1. cubic yttrium oxide, Ca atom occupying an Y lattice site, charge 0, spin 1/2, on the Y site with 6 O at a mean 2.28 Å, about C1 symmetry, nucleus: Y with 6 O at 2.22 to 2.31 Å, 2.3 Å from the atom with the most spin: DD-PBE0 on HSE06 geometries (remark: a lower, rearranged state exists; the isotropic part lacks core polarization) isotropic hyperfine constant a of yttrium-89 7.54 MHz, ⁸⁹Y dipolar hyperfine coupling constant T (A∥ = A_iso + 2T) -0.28 MHz